Computed values

Si(110), with one H on each top Si atom, ordered monolayer of the alkene C14H28 (Si-H* + R-CH=CH2 → Si-CH2CH2R*, R = dodecyl), 4.79 molecules per nm², 2 per cell / rev-vdW-DF2 (remark: this kind of calculation missed its lab check; such tilts were far too large) / average inclination of the tails to the substrate normal 35 deg
clean silver (111) surface, ordered monolayer of the thiol C6HF5S (R-SH → RS* + ½ H2, R = pentafluorophenyl), 3.47 molecules per nm², 2 per cell / rev-vdW-DF2 (remark: this kind of calculation missed its lab check; without the metal adatoms that real thiolates bind; such tilts were far too large) / average inclination of the tails to the substrate normal 38 deg
bare hexagonal La2O3(0001), ordered monolayer of the thiol C12H26S (R-SH → RS* + H*, R = dodecyl, H* on a surface anion), 2.99 molecules per nm², 2 per cell / rev-vdW-DF2 (remark: this kind of calculation missed its lab check; such tilts were far too large; includes a rearrangement of the surface) / average inclination of the tails to the substrate normal 58 deg